Calculations on triiron silicide (Fe₃Si) [Pm3̄n, No. 223] with DFT-LDA yield a magnetic moment of 1.3 μ_B/atom. Experimentally, Fe3Si (D0_3, Fm-3m) has a saturation moment per atom of 1.15 μB (polycrystal, 300 K, MPMS magnetometry). Calculations on vanadium diselenide (VSe₂) [P3̄m1, No. 164] with DFT-LDA yield a magnetic moment of 0.0 μ_B/atom. With r²SCAN+rVV10, we obtain for MnTaO₂F₄ [P4/mmm, No. 123] (1 + 1 superlattice) a magnetic moment of 0.5 μ_B/atom. Calculations on LaCmCl₆ [P6̄, No. 174] with MVS yield a magnetic moment of 0.9 μ_B/atom.